Simulation summary

Crystal & Symmetry & Theory & Undoped electrical conductivity over relaxation time along the a axis at 900 K [×10¹⁸ per Ω m s] & Intrinsic c-axis conductivity normalised by the relaxation time τ at 900 K [×10¹⁸ per Ω m s] \\
\hline
HgZnSeS & #160 & HSE06 with spin–orbit coupling & 0.0035 & 0.0035 \\